Simulation summary

According to r2SCAN+U+rVV10, NaFeI4 (I-4) has a density of 3.82 g/cm³ and an energy above competing phases of 102 meV/atom.
At the r2SCAN level, NaScTe2 (P-3m1) shows a density of 4.61 g/cm³, an energy above competing phases of -88 meV/atom and a cohesive energy of 3.82 eV/atom.
According to r2SCAN, VCu2Zn (I4/mmm) has a density of 8.01 g/cm³, an energy above competing phases of 12 meV/atom and a states at Fermi level of 0.46 per eV per atom.
At the r2SCAN level, ZnScO2 (P3m1) shows a density of 4.74 g/cm³, an energy above competing phases of 79 meV/atom, a cohesive energy of 5.54 eV/atom and a states at Fermi level of 0.03 per eV per atom.
At the r2SCAN level, YSi2N3 (C2/m) shows a density of 3.98 g/cm³, an energy above competing phases of 59 meV/atom and a cohesive energy of 6.03 eV/atom.
According to r2SCAN, Sr3Al5P (Cmcm) has a density of 2.98 g/cm³, an energy above competing phases of 79 meV/atom, a cohesive energy of 3.43 eV/atom and a states at Fermi level of 0.41 per eV per atom.
According to r2SCAN+rVV10, RbScO2 (I-42d) has a density of 3.61 g/cm³ and a cohesive energy of 5.63 eV/atom.
At the r2SCAN level, FeRh3Al4 (Im-3m) shows a density of 7.67 g/cm³, an energy above competing phases of 25 meV/atom, a cohesive energy of 5.33 eV/atom and a states at Fermi level of 0.23 per eV per atom.
According to r2SCAN+U+rVV10, YBiCoO6 (P21/c) has a density of 6.83 g/cm³ and an energy above competing phases of 154 meV/atom.
According to r2SCAN+rVV10, MgSn2As2 (R-3m) (no spin) has a density of 5.76 g/cm³, a cohesive energy of 3.26 eV/atom and a states at Fermi level of 0.222 per eV per atom.
According to r2SCAN, AuGe2BO6 (P-1) has a density of 6.69 g/cm³, an energy above competing phases of 59 meV/atom, a cohesive energy of 5.12 eV/atom and a states at Fermi level of 0.01 per eV per atom.
According to r2SCAN+rVV10, WO3(N2O4) (P1) has a density of 4.13 g/cm³, an energy above competing phases of 25 meV/atom and a cohesive energy of 4.84 eV/atom.
At the r2SCAN+rVV10 level, MgCoTe3 (P21) shows a density of 6.01 g/cm³, an energy above competing phases of 97 meV/atom, a cohesive energy of 3.29 eV/atom and a states at Fermi level of 0.23 per eV per atom.
At the r2SCAN level, AlNbO3 (R-3) shows a density of 4.85 g/cm³, an energy above competing phases of 49 meV/atom and a cohesive energy of 6.61 eV/atom.
At the r2SCAN+rVV10 level, LaBiPtO5 (Cc) (no spin) shows a density of 9.14 g/cm³ and a cohesive energy of 5.23 eV/atom.
At the r2SCAN level, MgTiTa2N4 (Pmma) shows a density of 10.16 g/cm³, an energy above competing phases of -1 meV/atom, a cohesive energy of 6.72 eV/atom and a states at Fermi level of 0.06 per eV per atom.